Formula	Space group	Case	Functional	Remark	Surface formation energy [J/m2]
strontium calcium iron oxide (Sr4CaFe5O15)	P4/m	(001) face	r2SCAN	-	1.16
bismuth molybdenum oxide (Bi2MoO6)	Cmce	(131) face	r2SCAN	perhaps lowered by a distortion	0.52
Cs9TaAs8I6	P4	(111) face	r2SCAN+rVV10	perhaps lowered by a distortion	0.20
NbMnSi	Pnma	(101) surface	r2SCAN	-	2.62
sodium gallium sulfide (Na4Ga2S5)	P21/c	(011) face	r2SCAN	-	0.37
hafnium titanium carbide (HfTi2C2)	R-3m	(01-18) face	r2SCAN	-	1.95
gadolinium yttrium oxide (Gd3Y13O23)	P1	(-311) face	r2SCAN	-	1.00
Mn2HgGa	P4/mmm	(111) surface	r2SCAN	-	1.01